First-principles data

* diamond cubic Si, nitrogen at a substitutional site complexed with nitrogen at a substitutional site, charge 0, D3d symmetry, local vibrational mode: the highest of 2, shared by the defect's N and N, 2-fold degenerate: PBEsol at r2SCAN's lattice harmonic vibrational frequency (64-site supercell, single k-point) 671 cm-1
* alpha-quartz SiO₂, nitrogen replacing oxygen complexed with tin replacing silicon, charge 0, C1 symmetry, local vibrational mode: the only one, mainly a stretch of Si-N, in a phonon gap: PBEsol at r2SCAN's lattice (remark: its lab check passed, but had no case like this) harmonic vibrational frequency 914 cm-1
* beta-Si₃N₄, interstitial nitrogen, charge -1, C1 symmetry, local vibrational mode: the 2nd highest of 2 found about its light atoms, mostly of atoms other than the defect's N, in a phonon gap: DFT-r2SCAN (remark: its lab check passed, but had no case like this; the structure may be metastable in r2SCAN; the defect has a further local mode, which wasn't calculated; may lie within the host's longitudinal optical band) harmonic vibrational frequency 765 cm-1, harmonic LVM frequency (defect nitrogen as ¹⁵N instead of ¹⁴N) 764 cm-1
* monoclinic HfO₂ (P2₁/c, no. 14), interstitial hydrogen complexed with interstitial oxygen, charge -1, C1 symmetry, local vibrational mode: the 3rd highest of 3, a bend or wag of H across its bond to O: HSE06 at r2SCAN's lattice (remark: may lie within the host's longitudinal optical band) harmonic vibrational frequency 886 cm-1